DFT results

PBE run on ordered Cd0.5Zn0.5O(010) surface in Pmn2_1, No. 31, 12.2 Å thin film finished: work function = 5.51 eV
r2SCAN+D3(BJ) run on Bi4Sb2Te9 in C2/m, No. 12, 2D sheet, 1L finished: ionization potential = 5.31 eV
PBEsol run on HgMg5STeSe4 in Cm, No. 8 finished: formation energy = -0.99 eV per atom
PBEsol run on ordered KAgSi0.5Ge0.5O3 in C2, No. 5 finished: formation energy = -1.56 eV per atom